Formula & Symmetry & System & measured & Functional & Result \\
\hline
Nb2WMo & P2/m & - & - & DFT-r2SCAN & density of states N(E) averaged over approximately EF ± 0.2 eV 0.618 states/eV per atom; Fermi velocity averaged over the Fermi surface 6.362 10⁵ m/s \\
Li2AgAl & Fm-3m & - & - & DFT-r2SCAN & density of states N(E) averaged over approximately EF ± 0.2 eV 0.286 states/eV per atom; Fermi velocity averaged over the Fermi surface 11.13 10⁵ m/s \\
Ag3Zn & Pm-3m & lattice fixed to that of Pt3Zn & - & DFT-PBE & density of states N(E) averaged over approximately EF ± 0.2 eV 0.257 states/eV per atom; Fermi velocity averaged over the Fermi surface 12.32 10⁵ m/s \\
CdPbH3F3 & Pmmm & - & - & DFT-PBE & density of states N(E) averaged over approximately EF ± 0.2 eV 0.175 states/eV per atom \\
CaFeCO2 & P4/mmm & - & - & vdW-DF-C09 & density of states N(E) averaged over approximately EF ± 0.2 eV 0.382 states/eV per atom; spin polarization P close to the Fermi level -8.26 %; maximum spin magnetic moment on a single atom 1.732 μ_B \\
RuCo4 & I4/mmm & under 3 GPa pressure & - & DFT-PBE & density of states N(E) averaged over approximately EF ± 0.2 eV 1.393 states/eV per atom; spin polarization P close to the Fermi level -35.25 %; maximum spin magnetic moment on a single atom 1.695 μ_B \\
Sr2IrO4 (distrontium iridium tetroxide) & I4/mmm & under 1.5 GPa pressure & - & DFT (LDA) & density of states N(E) averaged over approximately EF ± 0.2 eV 0.482 states/eV per atom \\
CoNi3 & R-3m & - & CoNi3 (Fm-3m): ordered moment 1.9 μB (for Co, neutron diffraction) & DFT-PBEsol & density of states N(E) averaged over approximately EF ± 0.2 eV 1.234 states/eV per atom; Fermi velocity averaged over the Fermi surface 2.913 10⁵ m/s; spin polarization P close to the Fermi level -73.55 %; maximum spin magnetic moment on a single atom 1.637 μ_B \\
Zr3S4 & Cmmm & (100)-plane biaxial strain: -3% & - & GFN1-xTB (tight binding) & density of states N(E) averaged over approximately EF ± 0.2 eV 3.374 states/eV per atom; average in-plane stress (σxx + σyy)/2 (tensile > 0) -2.805 GPa \\
GaBSb2 & R3m & at 3 GPa & - & DFT-PBEsol & density of states N(E) averaged over approximately EF ± 0.2 eV 0.081 states/eV per atom \\
Ca2CdNiO6 & P4/mmm & - & - & DFT-PBEsol & density of states N(E) averaged over approximately EF ± 0.2 eV 0.675 states/eV per atom; spin polarization P close to the Fermi level -61.95 % \\
Ga4Sn3Pb & I-42m & under 1.5 GPa pressure & - & revPBE+D3(BJ) & density of states N(E) averaged over approximately EF ± 0.2 eV 0.477 states/eV per atom \\